Compound  System  Method  Remark  Infrared intensity (per cell, field normal to the surface) [km/mol]
amorphous SiO2 with 4.1 OH per nm²  band of the Si-O stretch of O bonded to Hf and Si (mixed with the antisymmetric Hf-O stretch of O bonded to Hf and Si; the lower in wavenumber of 2 such; one mode per cell) at the reacting site after the step (O)2HfCl2* + H2O → (O)2HfCl(OH)* + HCl (earlier: HfCl4 binds at O-H and loses Cl as HCl, then the grafted group loses Cl as HCl to another O-H), 1.5 nm² cell  DFT-PBEsol  not checked against measurements; one small patch, and a learned potential made the glass; the product may have lower forms  28